DFT results

## LaBiSnS5 (I4/mmm)
r²SCAN+rVV10 results
volume: 23.6 Å³/atom

## Ti3Mo (Immm)
DFT-PBEsol results
volume: 16.1 Å³/atom